Simulation summary

crystal	symmetry	case	method	change in volume [%]
Al<sub>2</sub>B<sub>2</sub>N<sub>3</sub>As	R3m, #160	at p = 3 GPa	PBE+D3(BJ)	-2.647